Computed values

| formula | space group | case | theory | remark | result |
|---|---|---|---|---|---|
| tetragonal LuVIr2Sb2 (lutetium vanadium iridium antimonide) | P-4m2 | temperature: 300 | Boltzmann equation in PET-MAD, on a structure that the potential relaxed and DFT didn't | - | MLIP-BTE fraction of phonon thermal conductivity arising from intermode tunneling at 300 K 2.94 %; MLIP-BTE ratio of four-phonon to total scattering for heat-conducting modes at T = 300 K 11.8 %; phonon MFP at 50% of cumulative κL at 300 K from the Boltzmann transport equation with an MLIP 20.0 nm; κL along a at 300 K (MLIP, BTE) 3.88 W m-1 K-1; lattice thermal conductivity along the b axis at 300 K from the Boltzmann transport equation with a machine-learning potential 3.88 W m-1 K-1; lattice thermal conductivity κL in the c direction at 300 K from the phonon BTE with a machine learning interatomic potential 2.52 W m-1 K-1 |
| tetragonal HfZrO2S2 | P4mm | - | HSE06 | - | E_f -2.7 eV per atom |
| rhombohedral Zr2PTe2 | R-3m | - | r2SCAN+D4 | - | modulus of rigidity 27 GPa; elastic modulus 67 GPa |
| trigonal ZrBe2C2 (zirconium beryllium carbide) | P-3m1 | - | r²SCAN | - | crystallographic density Dx 4.70 g/cm^3; signed distance to the hull of all other phases (positive above) 70 meV/atom; cohesive energy Ec 6.21 eV per atom; electronic DOS g(EF) 0.06 per eV per atom |
| calcite-type ScBO3 | R-3c | - | DD-RSH-CAM | - | theoretical excess of the smallest direct bandgap over the fundamental bandgap at the DD-RSH-CAM level 0.04 eV |
| TiTaN2 | P63/mmc | - | r2SCAN, for the best-conducting or the mean polarisation | above a zero of ε1 at 3.50 eV that is too damped to count | lowest plasmon energy for the most conductive or the average polarisation 9.89 eV |
| CdSb2 | I4122 | - | r2SCANh | - | theoretical lowest direct bandgap 0.91 eV; crystallographic density Dx 6.17 g/cm^3; signed distance to the hull of all other phases (positive above) 14 meV/atom |
| monoclinic CsAlO2 (cesium aluminum oxide) | C2/c | - | G0W0 with spin-orbit coupling | - | theoretical Eg 6.9 eV |